NaCuZrS3 [Cmcm], Nb(Zr) by r2SCAN with HSE06 band edges => unpaired electrons (charge +1) 0.00, unpaired electrons (charge 0) 1, unpaired electrons (charge -1) 2
scheelite lutetium niobate, Mn(Nb) by r2SCAN with HSE06 band edges => unpaired electrons (charge +2) 0.00, unpaired electrons (charge +1) 1, unpaired electrons (charge 0) 2, unpaired electrons (charge -1) 3, unpaired electrons (charge -2) 4, unpaired electrons (charge -3) 5
CaAl4O7 [C2/c], F on O's site, site 8f at 0.12 0.25 0.65 by r2SCAN with HSE06 band edges => unpaired electrons (charge +1) 0.00, unpaired electrons (charge 0) 1, unpaired electrons (charge -1) 0.00
Bi2O2(SeO4) [Ccce], Mg(Bi) by r2SCAN with HSE06 band edges => unpaired electrons (charge +2) 1, unpaired electrons (charge +1) 0.00, unpaired electrons (charge -1) 0.00
Cu2ZnSnS4 (CZTS) [Pmn21], Zn(Sn) by r2SCAN with HSE06 band edges => unpaired electrons (charge 0) 0.00, unpaired electrons (charge -1) 1, unpaired electrons (charge -2) 0.00
SrCu2GeS4 [P3221], N(S), site 6c at 0.1 0.77 0.5 by r2SCAN with HSE06 band edges => unpaired electrons (charge 0) 1, unpaired electrons (charge -1) 0.00
ScVO4 (scandium vanadate) [Cmcm], Va(Sc) by r2SCAN with HSE06 band edges (remark: further charges may be stable) => unpaired electrons (charge +2) 1, unpaired electrons (charge +1) 0.00, unpaired electrons (charge -1) 0.00, unpaired electrons (charge -2) 1, unpaired electrons (charge -3) 0.00
Ba2TiS4 [P21/m], N(S), site 4f at -0.01 0.01 0.72 by r2SCAN+rVV10 with HSE06 band edges => unpaired electrons (charge +2) 1, unpaired electrons (charge +1) 0.00, unpaired electrons (charge -1) 0.00
ZnBe2Se3 [Cc], Be(i) by r2SCAN with HSE06 band edges (remark: further charges may be stable) => unpaired electrons (charge +2) 0.00, unpaired electrons (charge +1) 1, unpaired electrons (charge -1) 1, unpaired electrons (charge -2) 0.00
PbB4O7 [Pmn21], interstitial Pb by r2SCAN with HSE06 band edges (remark: further charges may be stable) => unpaired electrons (charge +4) 0.00, unpaired electrons (charge +2) 0.00, unpaired electrons (charge +1) 1, unpaired electrons (charge 0) 0.00
Sr3WN4 [Pmn21], N(i) by r2SCAN with HSE06 band edges => unpaired electrons (charge +1) 2, unpaired electrons (charge 0) 1, unpaired electrons (charge -1) 0.00
ScSbSe3 [P21/m], F(Se), site 2e at 0.09 0.25 0.83 by r2SCAN+rVV10 with HSE06 band edges => unpaired electrons (charge +1) 0.00, unpaired electrons (charge 0) 1, unpaired electrons (charge -1) 0.00
columbite-type magnesium metavanadate [Pbcn], vanadium antisite on the Mg site by r2SCAN with HSE06 band edges => unpaired electrons (charge +3) 0.00, unpaired electrons (charge +2) 1, unpaired electrons (charge +1) 2, unpaired electrons (charge 0) 3, unpaired electrons (charge -1) 4, unpaired electrons (charge -2) 5
Li2In2SiSe6 [Cc], In(Li), site 4a at 0.21 0.3 0.67 by r2SCAN+rVV10 with HSE06 band edges (remark: further charges may be stable) => unpaired electrons (charge +2) 0.00, unpaired electrons (charge +1) 1, unpaired electrons (charge 0) 0.00
InGa3N4 [P3m1], In vacancy by r2SCAN with HSE06 band edges (remark: further charges may be stable) => unpaired electrons (charge +2) 1, unpaired electrons (charge +1) 0.00, unpaired electrons (charge 0) 1
α-AlF3 [R-3c], interstitial W by r2SCAN with HSE06 band edges => unpaired electrons (charge -2) 0.00, unpaired electrons (charge -3) 1